First-principles data

Calculations on Hf3LaO14Y3Zr [R-3m] with hybrid DFT (HSE06) (remark: doubtful: it includes the strain energy of another functional's geometry) yield an energy of mixing from LaY3Hf4O14 and LaY3Zr4O14 in the R-3m structure of 0.626 meV/atom.

Calculations on Hf2LaO14Y3Zr2 [C2/m] with DFT (PBEsol) yield an energy of mixing from LaY3Hf4O14 and LaY3Zr4O14 in the R-3m structure of -0.028 meV/atom.